Simulation summary

DFT (PBE) run on Cd4ZnSe4Te (R3m, #160) finished: cell volume per atom = 29.8 Å³ per atom
DFT (PBEsol) run on SnGeSb4Se8 (Cm, #8), ε_biax = -1.5% in the (010) plane finished: maximum first-shell Sb–neighbour separation r_max = 3.116 angstrom, out-of-plane strain normal to (010) = 0.300 %